## Rb$_2$Mg$_2$S$_3$ in No. 12
r2SCAN results
computed E$_{gap}$: 2.9 eV